{"formula": "ScAg", "case": "(110)-oriented film, about 10 Å thick, with Mg for the outermost Sc", "xc": "PBEsol", "DOS within ~0.2 eV of E_F [states/eV per atom]": 0.603}
{"formula": "fcc iridium", "case": "neutral vacancy (V_Ir), 27-atom cell", "xc": "PBEsol", "DOS within ~0.4 eV of E_F [states/eV per atom]": 1.054}
{"formula": "Ba2AgSb(110) surface", "sg": "Fm-3m, cubic", "case": "11.6 Å film", "xc": "PBEsol", "ionisation energy [eV]": 2.85}
{"formula": "VTaNbC3", "sg": "Imm2, orthorhombic", "xc": "PET-MAD-S 1.6 (machine-learned potential)", "bulk modulus B [GPa]": 235}
{"formula": "hafnium nitride", "sg": "Fm-3m, cubic", "xc": "BLYP", "DOS within ~0.4 eV of E_F [states/eV per atom]": 0.282}
{"formula": "Bi3Sb", "sg": "Fm-3m", "xc": "PBE+D3", "remark": "doubtful", "DOS within ~0.4 eV of E_F [states/eV per atom]": 0.610}
{"formula": "InGaPAs(11-20) surface", "sg": "R3m, rhombohedral", "case": "6.2 Å film", "xc": "SCAN", "remark": "doubtful: it includes the strain energy of another functional's geometry", "surface energy [J/m²]": 0.70}
{"formula": "tetragonal molybdenum digermanide(001) surface", "case": "12.3 Å film", "xc": "PBEsol", "surface energy [J/m²]": 1.75}
{"formula": "In4GaP2Sb3", "sg": "Cm, monoclinic", "xc": "PBEsol", "mean interatomic distance between phosphorus and its 4 nearest neighbouring atoms [Å]": 2.551}
{"formula": "t-hafnia(100) surface", "case": "7.2 Å film", "xc": "rev-vdW-DF2", "E_vac − E_CBM [eV]": 2.51, "observed": "HfO2 (phase not stated): electron affinity = 2.5 eV"}
{"formula": "bismuth indate", "sg": "R32, rhombohedral", "case": "neutral indium-on-bismuth antisite (In_Bi), 30-atom cell, from the pure elements", "xc": "AM05", "remark": "doubtful: it includes the strain energy of another functional's geometry", "ΔE_f [eV]": -1.14}
{"formula": "MgSn3O4", "sg": "Amm2", "case": "sheet, 2 layers", "xc": "LDA", "calculated E_g^dir [eV]": 1.803}
{"formula": "Al2SeS", "sg": "R3m, rhombohedral", "xc": "SevenNet-0+D3(BJ) (machine-learned potential)", "V/N [Å3/atom]": 22.7}
{"formula": "Zr3S4Se2", "sg": "C2/m", "case": "sheet, 1 layer", "xc": "LDA", "energy of cleavage [J/m²]": 0.26}
{"formula": "ScCu2N2I", "sg": "P-6m2, hexagonal", "case": "neutral copper monovacancy (V_Cu), 24-atom cell, from the pure elements", "xc": "PET-MAD-S 1.6 (machine-learned potential)", "ΔE_f [eV]": 0.95}
{"formula": "AlGaP2", "sg": "P-4m2, tetragonal", "xc": "PBE", "lattice parameter a [Å]": 3.895, "cell parameter along the c axis [Å]": 5.502}